Simulation summary

We ran N12-SX on the (100) surface of Cs2TeCl4Br2 (space group I4/mmm) (11.3 Å film) and found that its ionization energy is 6.64 eV. We ran AM05 on K2ScRuO6 (space group Fm-3m) and found that its electronic DOS in a window of about ±0.4 eV centered on the Fermi energy is 0.398 states/eV per atom. When rhombohedral intermetallic Pt2NiCuAl2 (space group #160) is calculated with HSE06, the electronic DOS in a window of about ±0.4 eV centered on the Fermi energy is 0.307 states/eV per atom. When monoclinic Cd3Zn3Te3SSe2 (space group #8) is calculated with PET-OMat-S (machine-learned potential), the bulk modulus B_0 is 43 GPa. We ran PBEsol on the tetragonal intermetallic CaPd4Bi2 (100) surface (space group #136) (8.0 Å thin film) and found that its WF is 3.52 eV. We ran r2SCAN on the (11-20) surface of Pb2CdSTe2 (space group P-3m1) (13.0 Å film) (remark: doubtful: the cells may differ in a second way, such as a distortion that only some of them made, so their differences needn't come from the stated change) and found that its ionization energy is 5.04 eV. When the neutral point defect V_Sn (next to 3 Ge and 1 Sn) in monoclinic Sn2Ge5C (space group #6) (simulation box of 32 atoms) is calculated with r2SCAN, the electronic DOS in a window of about ±0.4 eV centered on the Fermi energy is 0.208 states/eV per atom. When the point defect Re_Mn in cubic intermetallic YMnCo4 (space group #216) (1 of 4 replaced) is calculated with HSE06, the electronic DOS in a window of about ±0.4 eV centered on the Fermi energy is 0.398 states/eV per atom, the spin polarization ratio near the Fermi energy is 4.90 % and the largest single-site spin moment (m_max) is 4.304 μ_B. When the point defect Ni_Zn in trigonal intermetallic CaZnIn (space group #157) (1 of 9 replaced) is calculated with HSE06, the electronic DOS in a window of about ±0.4 eV centered on the Fermi energy is 0.468 states/eV per atom. When hexagonal intermetallic Zr3Ti3GaBi2 (space group #189) is calculated with TM, the calculated bandgap energy is 0.00 eV. When orthorhombic PbCdSn2Se4 (lead cadmium tin selenide) (space group #47) is calculated with PET-OMat-S (machine-learned potential), the bulk modulus B_0 is 47 GPa. When trigonal ordered AlP0.25As0.25Sb0.5 (space group #156) is calculated with HSE06, the lattice constant a is 4.141 angstrom, the c-axis length is 13.66 angstrom, the theoretical density is 3.744 g/cm³, the average nearest-neighbor distance ⟨d_NN⟩ is 2.498 angstrom and the closest atom–atom distance is 2.386 angstrom. When the tetragonal intermetallic Ta4RhCo (101) surface (space group #124) (7.8 Å thin film) is calculated with r2SCAN, the electronic DOS in a window of about ±0.2 eV centered on the Fermi energy is 0.985 states/eV per atom. We ran r2SCAN on the point defect Pb_Ru in tetragonal intermetallic RuAl2 (space group #139) (Pb doping level: 4.17%) (remark: doubtful: the moment doesn't fit the electron count, so bands are partly filled on this k-mesh) and found that its net spin magnetic moment per cell is 1.007 μ_B and its largest single-site spin moment (m_max) is 0.083 μ_B. When tetragonal MnFeCu2Te4 (manganese iron copper telluride) (space group #111) is calculated with PBEsol (remark: not the ground state), the calculated bandgap energy is 0.00 eV. When monoclinic CaPb2SnTe3S (space group #6) is calculated with HSE06, the calculated bandgap energy is 1.08 eV.